DFT results

Task: estimate the DFT (LDA) result for Al<sub>6</sub>PAs<sub>3</sub>Sb<sub>2</sub> (Cm, monoclinic).
Answer: conduction-band effective mass 0.35 mₑ

Task: estimate the DFT-r2SCAN result for 8H-ZnS.
Answer: conduction-band effective mass 0.20 mₑ
Experimentally, ZnS (phase not stated) has an electron mass of 0.28 m_e (at Γ).

Q: What does GLLB-SC give for WMoS<sub>2</sub>Se<sub>2</sub> (Pm, monoclinic) ((001)-plane biaxial strain: -1.5%) (remark: doubtful)?
A: The conduction-band effective mass is 0.52 mₑ.

Task: estimate the DFT-PBE result for HfZr<sub>3</sub>O<sub>8</sub> (Amm2, orthorhombic) (at 10 GPa).
Answer: conduction-band effective mass 0.81 mₑ